When the band of the antisymmetric Ru-O stretch of O bonded to C and three Ru (mixed with the skeletal bend at Ru bonded to O and 9 Ru; 2 modes per cell) at the reacting site before the step OMe* → H2C=O* + H* (earlier: OMe is adsorbed alone) on pristine Ru(0001) (1.0 nm² cell) is calculated with rev-vdW-DF2 (remark: such values missed their lab check in r2SCAN+rVV10), the intensity-weighted centroid of the harmonic frequencies is 325 cm^-1.
When the band of the O-H stretch of hydrogen-bonded OH bonded to Si (the lower in wavenumber of 2 such; one mode per cell) at the reacting site after the step O-H* + SiMe3(OMe) → O-SiMe2(OMe)* + CH4 on Q³ α-cristobalite SiO2(101) surface (4.9 SiOH nm⁻²) (1.6 nm² cell) is calculated with rev-vdW-DF2 (remark: such values missed their lab check in r2SCAN+rVV10; the product may have lower forms), the harmonic frequency is 3286 cm^-1.
When the band of the rock of CH3 bonded to Si (the highest in wavenumber of 3 such; 3 modes per cell) at the reacting site after the step S-H* + SiMe3(NMe2) → S-SiMe3* + HNMe2 on Ge(100)-(2×1) surface made up of H–Ge–Ge–SH dimers with all SH groups on one side of the row (1.3 nm² cell) is calculated with rev-vdW-DF2 (remark: the product may have lower forms), the intensity-weighted centroid of the harmonic frequencies is 834 cm^-1.
We ran rev-vdW-DF2 on the band of the bend of OH bonded to Ga and In (the 4th highest in wavenumber of 4 such; one mode per cell) at the reacting site before the step O-H* + WF6 → O-WF5* + HF on a-InGaZnO4 (6.9 OH/nm²) (1.2 nm² cell) (remark: such values missed their lab check in r2SCAN+rVV10; one small patch, and a learned potential made the glass; less sure, as it couples to atoms that were held) and found that its harmonic frequency is 393 cm^-1.
When the band of the less bonded N-H stretch of hydrogen-bonded NH2 bonded to Hf and Si (one mode per cell) at the reacting site before the step N-HfCl3* + NH3 → N-HfCl2(NH2)* + HCl (earlier: HfCl4 binds at N-H and loses Cl as HCl) on β-Si3N4(0001) with 6.0 NH2 and 6.0 NH per nm² (1.5 nm² cell) is calculated with rev-vdW-DF2 (remark: such values missed their lab check in r2SCAN+rVV10), the harmonic frequency is 3364 cm^-1.
We ran r²SCAN+rVV10 on the band of the skeletal bend at C bonded to Mo and O (mixed with the skeletal bend at Mo bonded to three Al and five C; the 2nd highest in wavenumber of 4 such; 4 modes per cell) at the reacting site after the step Mo(CO)6 → Mo(CO)5* + CO* on bare Al(111) (1.1 nm² cell) (remark: such values missed their lab check in r2SCAN+rVV10; the product may have lower forms) and found that its intensity-weighted centroid of the harmonic frequencies is 492 cm^-1.
We ran r²SCAN+rVV10 on a loss peak (mostly the Ge-H stretch of GeH bonded to three Si) in the infrared difference spectrum (after less before, reacting groups only, field normal to the surface, 20 cm-1 line width) of the step H* + H* → H2(g) (at two neighbouring top atoms (Ge-H and Ge-H)) on H-covered Si(111) surface (1.2 nm² cell) (remark: the product may have lower forms) and found that its harmonic frequency is 2059 cm^-1.
We ran PBEsol on the band of the antisymmetric Ti-N stretch of NH bonded to three Ti (mixed with the antisymmetric Ti-N stretch of N bonded to Mo and three Ti; 13 modes per cell) at the reacting site after the step N-H* + MoO2Cl2 → N-MoO2Cl* + HCl on TiN(111), with a full layer of NH in the places of the next N (0.9 nm² cell) (remark: such values missed their lab check in r2SCAN+rVV10; an idealized termination; the product may have lower forms; less sure, as it couples to atoms that were held) and found that its intensity-weighted centroid of the harmonic frequencies is 430 cm^-1.
When the band of the wag of NH2 bonded to Al (mixed with the rock of NH2 bonded to Al; the higher in wavenumber of 2 such; one mode per cell) at the reacting site after the step N-H* + HfCl4 → N-HfCl3* + HCl on AlN(10-10) with 1 ML NH2 atop surface Al and 1 ML H atop surface N (one per site) (0.9 nm² cell) is calculated with HSE06-D3(BJ) (remark: the product may have lower forms), the harmonic frequency is 671 cm^-1.
We ran r²SCAN+rVV10 on the band of the bend of CH bonded to two C and Ru (mixed with the skeletal bend at CH bonded to two C and Cu; bend of CH bonded to two C and Cu; the 6th highest in wavenumber of 6 such; 6 modes per cell) at the reacting site after the step RuCp2 → Ru(C5H5)* + C5H5* on pristine Cu(111) (0.9 nm² cell) (remark: such values missed their lab check in r2SCAN+rVV10; the product may have lower forms) and found that its intensity-weighted centroid of the harmonic frequencies is 808 cm^-1 and its harmonic band position after H → D exchange is 649 cm^-1.
We ran RPBE at r²SCAN's lattice on Al incorporated on the Si sublattice paired with interstitial H in zircon (ZrSiO4) (charge 0, C1 symmetry, local vibrational mode: the highest of 4, mainly a stretch of O-H) (remark: rough, as the stretch pulls hard on its neighbours) and found that its harmonic vibrational frequency is 3257 cm^-1.
When C incorporated on the O sublattice paired with C incorporated on the O sublattice in HfO2 [Pca21] (charge -2, at a 3-fold site of O and a 4-fold site of O, C1 symmetry, local vibrational mode: the 2nd highest of 2, an asymmetric Hf-C-Hf stretch) is calculated with PBEsol at r²SCAN's lattice (remark: its lab check passed, but had no case like this; may lie within the host's longitudinal optical band), the harmonic vibrational frequency is 798 cm^-1.